Calculated properties

crystal  space group  case  functional  remark  result
SiO2(101) (α-cristobalite, single SiOH: 4.9 nm⁻²)  -  O atom (in ClHO2V; bonded to V) of the adsorbed product of the step O-VOCl2* + H2O → O-VOCl(OH)* + HCl (earlier: VOCl3 binds at O-H and loses Cl as HCl), coverage 0.61 per nm²  PBEsol ΔSCF on r2SCAN+rVV10 geometries  not checked against measurements; the product may have lower forms  O 1s core-level shift (CLS) from the line of O bound to V in gas-phase VOCl3 -1.31 eV
amorphous oxide with a metal composition of In:Ga:Zn = 1:4:1  -  O atom (of those within 4 Å) whose 1s level changes most at an O vacancy (charge +2)  r2SCAN ΔSCF  not checked against measurements; a learned potential made the glass; without the cell's charged background, about 0.2 eV higher per unit of positive charge; most sites include a lasting rearrangement of the glass  average O 1s binding energy of the 3 sites bonded to 2 In and 2 Ga minus the average for O in the defect-free film 0.28 eV; average O 1s binding energy of the 5 sites bonded to 1 In and 2 Ga minus the average for O in the defect-free film -0.11 eV; O 1s core-level shift (CLS) averaged over the 3 sites with 1 In, 1 Ga and 1 Zn as bonded neighbours, referenced to the mean O binding energy in the defect-free film -0.21 eV
bare Cu(111)  -  O atom (in H3OSi; bonded to H and Si) of reacted SiH3(OH) (split into H3OSi (on Cu) and H (on Cu)), coverage 1.14 per nm²  r2SCAN ΔSCF on r2SCAN+rVV10 geometries  not checked against measurements; other products may be lower  O 1s CLS with the bare substrate's work function added, vs. gaseous SiH3(OH) (O site bonded to H and Si) -2.74 eV; initial-state part of the O 1s shift (relative to O bonded to H and Si in gaseous SiH3(OH), after adding the adsorbate-free surface's work function) 0.37 eV; final-state (screening) part of the O 1s shift (relative to O bonded to H and Si in gaseous SiH3(OH), after adding the adsorbate-free surface's work function) -3.11 eV
amorphous HfO2 with 6.7 OH per nm²  -  O atom (bonded to C and Ti, and to Hf of the surface; one of 3 alike) of intact adsorbed Ti(OMe)4, coverage 0.84 per nm²  PBEsol ΔSCF on r2SCAN+rVV10 geometries  not checked against measurements; one small patch, and a learned potential made the glass; a bond of the surface opens  core-level O 1s binding-energy shift (relative to O bonded to C and Ti in gaseous Ti(OMe)4) -0.90 eV
In-Ga-O in the amorphous phase (In:Ga at. ratio 1:5)  -  O atom (neighbours Ga at 1.85 Å (which has 4 O), Ga at 1.89 Å (4 O), In at 2.13 Å (5 O); 2.38 Å from the defect) at an O vacancy (charge +2; the missing O was bonded to 1 In and 2 Ga; nearest metals Ga at 1.9 Å, In at 2.2 Å, Ga at 2.3 Å, Ga at 3.2 Å and Ga at 3.3 Å)  LAK ΔSCF on r2SCAN geometries  not checked against measurements; a learned potential made the glass; without the cell's charged background, about 0.2 eV higher per unit of positive charge  E_B(O 1s) − ⟨E_B(O 1s, defect-free film)⟩ 0.52 eV
gaseous thionyl chloride (SOCl2)  -  O atom (bonded to S), isolated molecule  all-electron r2SCAN ΔSCF on r2SCAN+rVV10 geometries  -  O 1s BE shift from O with 2 bonded H neighbors in H2O vapor -0.76 eV
amorphous Al2O3 film on bixbyite-phase In2O3(001)  -  O atom (bonded to 1 Hf at 2.07 Å and 3 In at 2.15 to 2.41 Å; bonded to the added Hf; 2.4 Å into the bixbyite In2O3 from the interface) at Hf on In's site with added H (charge +2; 3.6 Å into the bixbyite In2O3 from the interface) in a stack  r2SCAN ΔSCF on HSE06 geometries  atoms' shifts narrowly missed their lab check; one small model of the interface  core-level O 1s binding-energy shift (relative to the mean line inside the bixbyite In2O3 without the defect) 0.94 eV
bixbyite In2O3  Ia-3  Mg on In's site next to Zr on In's site, charge 0, on the In site with 6 O at 2.18 Å and the In site with 6 O at 2.13 to 2.23 Å, atom: O with 2 In at 2.13 to 2.20 Å, 1 Zr at 2.14 Å and 1 Mg at 2.20 Å, 2.1 Å from the defect  r2SCAN ΔSCF  such values missed their lab check  E_B(O 1s) − E_B(O 1s, perfect crystal) -0.10 eV; initial-state term of ΔE_B(O 1s) (defective minus perfect crystal) -0.29 eV; final-state contribution to the O 1s core-level shift relative to the perfect crystal 0.19 eV
amorphous Al2O3 film on amorphous InGaZnO4  -  O atom (bonded to 3 Al at 1.77 to 2.00 Å; 2.2 Å from the defect's centre; 5.4 Å into the amorphous Al2O3 from the other interface) at an O vacancy (charge +2; 5.1 Å into the amorphous Al2O3 from the interface) in a stack  HSE06 ΔSCF  atoms' shifts narrowly missed their lab check; one small model of the interface; includes a wider rearrangement of the stack  O 1s CLS vs. mean BE inside defect-free a-Al2O3 1.13 eV
amorphous Al2O3 film on amorphous In3GaZn2O8  -  O atom (bonded to 2 Al at 1.70 to 1.72 Å with an angle of 145°; 2.6 Å from the defect's centre; 1.8 Å into the amorphous Al2O3 from the interface) at an O vacancy (charge 0; 0.6 Å into the amorphous In3GaZn2O8 from the interface) in a stack  r2SCAN ΔSCF on HSE06 geometries  atoms' shifts narrowly missed their lab check; one small model of the interface  O 1s CLS vs. mean BE inside defect-free a-Al2O3 -1.11 eV
amorphous oxide with a metal composition of In:Ga:Zn = 2:3:1  -  O atom (neighbours Ga at 1.83 Å (which has 4 O), Ga at 1.87 Å (4 O), In at 2.20 Å (6 O); 3.54 Å from the defect) at interstitial H (charge -1; as H on metal; nearest metals Zn at 1.6 Å, Zn at 1.8 Å, In at 2.6 Å, Ga at 3.1 Å and Ga at 3.4 Å)  HSE06 ΔSCF on r2SCAN geometries  not checked against measurements; a learned potential made the glass; usually not the lowest form at this charge; includes a lasting rearrangement of the glass; without the cell's charged background, about 0.2 eV higher per unit of positive charge  E_B(O 1s) − ⟨E_B(O 1s, defect-free film)⟩ 0.41 eV
In-Ga-O in the amorphous phase (In:Ga at. ratio 3:1)  -  O atom (neighbours Ga at 1.85 Å (which has 4 O), In at 2.08 Å (6 O), In at 2.16 Å (6 O)), defect-free, quenched sample 6  HSE06 ΔSCF on r2SCAN geometries  not checked against measurements; a learned potential made the glass  E_B(O 1s) − ⟨E_B(O 1s, defect-free film)⟩ 0.15 eV
In-Ga-O in the amorphous phase (In:Ga at. ratio 1:1)  -  O atom (neighbours Ga at 1.88 Å (which has 4 O), Ga at 1.89 Å (5 O), Ga at 1.92 Å (4 O); 2.36 Å from the defect) at interstitial H (charge -1; as H on metal; nearest metals Ga at 1.7 Å, Ga at 2.0 Å, In at 3.1 Å, In at 3.1 Å and In at 3.3 Å)  r2SCAN ΔSCF  not checked against measurements; a learned potential made the glass; usually not the lowest form at this charge; without the cell's charged background, about 0.2 eV higher per unit of positive charge  E_B(O 1s) − ⟨E_B(O 1s, defect-free film)⟩ 0.36 eV
HfO2/SiO2 on Si0.5Ge0.5(001) pseudomorphically strained to Si  -  O atom (bonded to 1 Si at 1.66 Å and 1 P at 1.66 Å with an angle of 151°; bonded to the added P; 0.1 Å into the Si0.5Ge0.5 from the Si0.5Ge0.5/SiO2 interface at the channel's upper face) at a Si dangling bond (backed by one Ge, one O and one Si) with P in place of the Si (charge 0; 0.5 Å into the Si0.5Ge0.5 from the Si0.5Ge0.5/SiO2 interface at the channel's upper face) in a stack  PBEsol ΔSCF on HSE06 geometries  atoms' shifts narrowly missed their lab check; one small model of the interface; the alloy is an ordered stand-in  O 1s BE shift vs. the same atom without the defect 0.10 eV; O 1s binding-energy shift excluding final-state screening, vs. the same atom with no defect 0.33 eV; final-state (screening) contribution to the O 1s binding energy shift relative to the same atom in the defect-free structure -0.23 eV
N-incorporated SiO2 on Si(110)  -  O atom (bonded to 2 Si at 1.62 Å with an angle of 128°; 3.1 Å from the defect's centre; 2.1 Å into the amorphous SiO2 from the interface) at an N dangling bond (backed by two Si) with O in place of the N (charge 0; 0.1 Å into the amorphous SiO2 from the interface) in a stack  PBEsol ΔSCF on HSE06 geometries  atoms' shifts narrowly missed their lab check; one small model of the interface  O 1s BE shift vs. the same atom without the defect -0.27 eV; O 1s binding-energy shift excluding final-state screening, vs. the same atom with no defect -0.36 eV; final-state (screening) contribution to the O 1s binding energy shift relative to the same atom in the defect-free structure 0.09 eV
amorphous oxide with a metal composition of In:Ga:Zn = 2:1:3  -  O atom (neighbours Ga at 1.84 Å (which has 5 O), Zn at 1.88 Å (4 O), Zn at 1.94 Å (4 O); 2.76 Å from the defect) at an O vacancy holding one H (charge +1; as H on metal; the missing O was bonded to 1 In, 1 Ga and 1 Zn; nearest metals Zn at 1.9 Å, In at 2.2 Å, In at 3.0 Å, Zn at 3.1 Å and Zn at 3.1 Å)  LAK ΔSCF on r2SCAN geometries  not checked against measurements; a learned potential made the glass; includes a lasting rearrangement of the glass; without the cell's charged background, about 0.2 eV higher per unit of positive charge  E_B(O 1s) − ⟨E_B(O 1s, defect-free film)⟩ -0.77 eV
Ga-Zn-O in the amorphous phase (Ga:Zn at. ratio 1:1)  -  O atom (of those within 4 Å) whose 1s level changes most at an O vacancy holding one H (charge -1; with two electrons trapped on metals)  LAK ΔSCF on r2SCAN geometries  not checked against measurements; a learned potential made the glass; without the cell's charged background, about 0.2 eV higher per unit of positive charge; some sites may ionize in a larger cell; some sites aren't minima in HSE06; some sites include a lasting rearrangement of the glass  average O 1s binding energy of the 7 sites bonded to 1 Ga and 2 Zn minus the average for O in the defect-free film -0.53 eV
bare hexagonal La2O3(0001) surface  -  surface O atom (bonded to H and 3 La; donating an H bond to Br; 0.4 Å above the adsorbate-free surface's top heavy atom) beside reacted HBr (split into Br (on La) and H (on O)), coverage 0.83 per nm²  HSE06 ΔSCF on r2SCAN+rVV10 geometries  its lab check passed, but had no case like this; the substrate's O line converged slowly; other products may be lower; a little less sure, as it converged slowly  XPS chemical shift of O 1s from the substrate component 2.58 eV
bare monoclinic ZrO2(-111)  -  O atom (bonded to C, and to Zr of the surface) of intact adsorbed EtCOOH, coverage 0.75 per nm²  PBEsol ΔSCF on r2SCAN+rVV10 geometries  not checked against measurements; at best metastable, as a reacted form is lower; a bond of the surface opens  E_B(O 1s) minus E_B of O bonded to C in gaseous EtCOOH -1.84 eV
amorphous In-Zn oxide (In:Zn = 2:1)  -  O atom (neighbours Zn at 2.01 Å (which has 4 O), In at 2.11 Å (5 O), In at 2.11 Å (6 O); 2.48 Å from the defect) at an O vacancy with one H 3.8 Å away (charge -1; as H on metal; the missing O was bonded to 3 In and 1 Zn; the metals nearest to the vacant site are Zn at 1.8 Å, In at 1.8 Å, In at 2.2 Å, Zn at 2.9 Å and In at 3.2 Å)  LAK ΔSCF on r2SCAN geometries  not checked against measurements; a learned potential made the glass; it may ionize in a larger cell; metals trap two of the electrons, and in HSE06 such forms are almost never as stable as charge +1; without the cell's charged background, about 0.2 eV higher per unit of positive charge  E_B(O 1s) − ⟨E_B(O 1s, defect-free film)⟩ -0.82 eV
clean Cu2O(111) slab  -  O atom (bonded to C, and to 2 Cu of the surface) of intact adsorbed Mo(CO)6, coverage 0.81 per nm²  r2SCAN ΔSCF on r2SCAN+rVV10 geometries  not checked against measurements; another termination may be more stable; the surface is metastable, as it has a lower form; partly dissociated, with a bond stretched by over 18%; includes a rearrangement of the slab; a bond of the surface opens; less sure, as electrons probably drifted into a level that the hole pulls down  ΔE_B(O 1s) vs. O bonded to C in gas-phase molybdenum hexacarbonyl -3.32 eV; final-state (screening) part of the O 1s shift (relative to O bonded to C in gaseous hexacarbonylmolybdenum) -2.07 eV
bare GaN(10-10)  -  O atom (bonded to 2 O) of intact adsorbed O3, coverage 1.01 per nm²  r2SCAN ΔSCF on r2SCAN+rVV10 geometries  not checked against measurements; at best metastable, as a reacted form is lower; less sure, as electrons probably drifted into a level that the hole pulls down  O 1s CLS vs. O bonded to 2 O in gas-phase O3 -8.99 eV; final-state part of the O 1s core-level shift relative to O bonded to 2 O in gas-phase O3 -3.42 eV
amorphous oxide with a metal composition of In:Ga:Zn = 10:1:1  -  O atom (of a hydroxyl; neighbours In at 2.14 Å (which has 6 O), In at 2.20 Å (5 O), In at 2.39 Å (6 O); H at 0.974 Å; 0.97 Å from the defect) at an O vacancy holding two H (charge +2; as one H on metal and a hydroxyl; the missing O was bonded to 2 In and 1 Ga; nearest metals Ga at 1.8 Å, In at 2.0 Å, In at 2.3 Å, In at 3.2 Å and In at 3.5 Å)  r2SCAN ΔSCF  a learned potential made the glass; without the cell's charged background, about 0.2 eV higher per unit of positive charge  E_B(O 1s) − ⟨E_B(O 1s, defect-free film)⟩ 1.81 eV
hafnium silicate  I4_1/amd  (V_O–H_i) defect complex, charge -3, atom: O with 1 Si at 1.58 Å and 1 Hf at 1.99 Å, 4.3 Å from the defect  HSE06 ΔSCF on r2SCAN geometries  such values missed their lab check  E_B(O 1s) − E_B(O 1s, perfect crystal) -1.63 eV
Hf0.5Zr0.5O2/SiO2 (IL)/Si(001)  -  O atom (bonded to 3 Si at 1.75 to 1.86 Å; 4.3 Å from the defect's centre; 0.1 Å into the amorphous SiO2 from the Si/SiO2 interface at the channel's lower face) at an O vacancy (charge +2; 1.7 Å into the amorphous SiO2 from the SiO2/Hf0.5Zr0.5O2 interface nearest the channel's lower face) in a stack  r2SCAN ΔSCF on HSE06 geometries  atoms' shifts narrowly missed their lab check; one small model of the interface  O 1s core-level shift relative to the mean binding energy inside the defect-free amorphous SiO2 on the channel's upper face 1.17 eV
amorphous Ga2O3  -  O atom (neighbours Ga at 1.85 Å (which has 4 O), Ga at 1.87 Å (4 O), Ga at 1.95 Å (5 O); 3.12 Å from the defect) at an O vacancy (charge 0; the missing O was bonded to 3 Ga; nearest metals Ga at 1.6 Å, Ga at 1.7 Å, Ga at 1.8 Å, Ga at 3.2 Å and Ga at 3.4 Å)  LAK ΔSCF on r2SCAN geometries  not checked against measurements; a learned potential made the glass  E_B(O 1s) − ⟨E_B(O 1s, defect-free film)⟩ 0.01 eV
adsorbate-free CoSi2(111) cut to expose an intact Si-Co-Si sandwich layer  -  O atom (in O3Ru; bonded to Ru, and to Si of the surface; O-Ru 2.10 Å, O-surface Si 1.58 Å) of reacted RuO4 (split into O3Ru (on Co and Si) and O (on Co and Si)), coverage 0.91 per nm²  PBEsol ΔSCF on r2SCAN+rVV10 geometries  not checked against measurements; other products may be lower  O 1s binding energy shift relative to O bonded to Ru in gas-phase RuO4 (work function of the adsorbate-free surface added) -5.06 eV
In-Ga-O in the amorphous phase (In:Ga at. ratio 2:1)  -  O atom (neighbours Ga at 1.81 Å (which has 4 O), In at 2.05 Å (6 O), In at 2.08 Å (6 O); 3.52 Å from the defect) at an O vacancy (charge +2; the missing O was bonded to 2 In and 1 Ga; nearest metals Ga at 1.9 Å, In at 2.5 Å, In at 2.8 Å, In at 3.2 Å and In at 3.6 Å)  LAK ΔSCF on r2SCAN geometries  not checked against measurements; a learned potential made the glass; includes a lasting rearrangement of the glass; without the cell's charged background, about 0.2 eV higher per unit of positive charge  E_B(O 1s) − ⟨E_B(O 1s, defect-free film)⟩ -0.32 eV
amorphous HfO2 film on amorphous InGaZn4O7  -  O atom (bonded to 1 Ga at 1.84 Å, 1 Zn at 1.99 Å and 1 In at 2.15 Å; 2.0 Å from the defect's centre; 1.9 Å into the amorphous InGaZn4O7 from the interface) at a Zn vacancy with added H (charge -1; 1.4 Å into the amorphous InGaZn4O7 from the interface) in a stack  r2SCAN ΔSCF on HSE06 geometries  atoms' shifts narrowly missed their lab check; one small model of the interface; includes a wider rearrangement of the stack; the passivant doesn't stay bonded at the defect  O 1s BE shift vs. the same atom without the defect 0.23 eV
Ga-Zn-O in the amorphous phase (Ga:Zn at. ratio 2:1)  -  O atom (of those within 4 Å) whose 1s level changes most at an O vacancy holding one H (charge -1; with two electrons trapped on metals)  LAK ΔSCF on r2SCAN geometries  not checked against measurements; a learned potential made the glass; without the cell's charged background, about 0.2 eV higher per unit of positive charge; some sites may ionize in a larger cell; some sites include a lasting rearrangement of the glass  average O 1s binding energy of the 4 sites bonded to 1 Ga and 2 Zn minus the average for O in the defect-free film -0.90 eV
HfO2/SiO2 on Si0.75Ge0.25(001) pseudomorphically strained to Si  -  O atom (bonded to 2 Si at 1.65 to 1.66 Å with an angle of 144°; 3.3 Å from the defect's centre; 2.8 Å into the amorphous SiO2 from the SiO2/HfO2 interface nearest the channel's lower face) at a Si dangling bond (backed by two Ge and one Si) with added S (charge -1; 0.2 Å into the Si0.75Ge0.25 from the Si0.75Ge0.25/SiO2 interface at the channel's lower face) in a stack  r2SCAN ΔSCF on HSE06 geometries  atoms' shifts narrowly missed their lab check; one small model of the interface; the alloy is an ordered stand-in  O 1s core-level shift relative to the mean binding energy inside the defect-free amorphous SiO2 on the channel's upper face -0.04 eV
amorphous ZrO2 film on amorphous Al2O3  -  O atom (bonded to 1 H at 0.98 Å and 2 Zr at 2.21 to 2.31 Å; bonded to the added H; 5.4 Å into the amorphous ZrO2 from the interface) at interstitial H (charge +1; 5.1 Å into the amorphous ZrO2 from the interface) in a stack  PBEsol ΔSCF on HSE06 geometries  atoms' shifts narrowly missed their lab check; one small model of the interface; includes a wider rearrangement of the stack  O 1s BE shift vs. the same atom without the defect 1.53 eV; O 1s binding-energy shift excluding final-state screening, vs. the same atom with no defect 0.75 eV; final-state (screening) contribution to the O 1s binding energy shift relative to the same atom in the defect-free structure 0.78 eV